α-quartz SiO₂ in P3₂21, defect pair of a potassium interstitial and silicon-site carbon (Kᵢ–C_Si), charge 0, C1 symmetry, local vibrational mode: the 2nd highest of 3, in a phonon gap | HSE06 at r²SCAN's lattice (remark: its lab check passed, but had no case like this) | harmonic vibrational frequency: 1075 cm-1
clean Si(111)-2×2 with adatoms, gain peak (mostly the symmetric Sn-H stretch of SnH3 bonded to Si) in the infrared difference spectrum (after less before, reacting groups only, field normal to the surface, 20 cm-1 line width) of the step SnH4(g) → SnH3* + H* (at an adatom and the nearest rest atom (bare Si and bare Si)), 1.5 nm² surface cell | r²SCAN+rVV10 (remark: the product may have lower forms) | harmonic frequency: 1893 cm-1
(0001) surface of β-Si₃N₄ bearing 6.0 NH₂ and 6.0 NH per square nanometer, band of the Hf-N stretch of N bonded to two C and Hf (mixed with the torsion of CH3 bonded to N; one mode per cell) at the reacting site after the step N-H* + HfCp(NMe2)3 → N-Hf(C5H5)(NMe2)2* + HNMe2, 1.5 nm² surface cell | PBEsol (remark: such values missed their lab check in r2SCAN+rVV10; the product may have lower forms; less sure, as it couples to atoms that were held) | harmonic frequency: 296 cm-1
hydroxylated m-HfO₂(-111) with 2.3 terminal and 2.3 bridging OH groups per nm², band of the O-H stretch of OH bonded to Hf (one mode per cell) at the reacting site before the step O-H* + SiMe3Cl → O-SiMe3* + HCl, 1.3 nm² surface cell | PBEsol (remark: such values missed their lab check in r2SCAN+rVV10) | harmonic frequency: 3704 cm-1